Computed values

| formula | space group | system | theory | remark | result |
|---|---|---|---|---|---|
| Nb₃Si₂ | P4/mbm, #127 | Zn_Nb (6-fold site), sublattice concentration 1/18 | rev-vdW-DF2 | - | average DOS within approximately ±0.4 eV of the Fermi level 0.527 states/eV per atom |
| Al₂C₂CrNb₃ | P3m1, #156 | Sn_Al (15-fold site), sublattice concentration 1/8 | r2SCAN+SOC | - | average DOS within approximately ±0.4 eV of the Fermi level 0.501 states/eV per atom |
| Cu₂S₄SiSr(100) surface | I4̄2m, #121 | film 15.3 angstroms in thickness | LDA | doubtful: it includes the strain energy of another functional's geometry | specific surface energy 0.68 J/m² |
| cadmium diarsenide | I4₁22, #98 | Ag_As, sublattice concentration 1/16 | r2SCAN | - | unit-cell edge length a 8.099 Å; lattice constant c 4.671 Å; avg. dopant–NN distance (4 neighbors) 2.718 Å; per-atom volume change ΔV/V_0 0.398 % |